Calculated properties

We ran HSE06 hybrid DFT on Cl on O's site in amorphous InGaZnO4 (at an O site originally bonded to Ga at 1.83 Å, Zn at 1.93 Å, Zn at 1.96 Å) (remark: a learned potential made the glass; not checked against measurements; one site in one model) and found that its O vacancy filling energy relative to ½Cl2 (q = 0 empty, q = +1 filled, E_F at the CBM, negative if exothermic) is -2.40 eV and its O vacancy filling energy relative to ½Cl2 (q = +2 empty, q = +1 filled, E_F at the CBM, negative if exothermic) is -1.79 eV.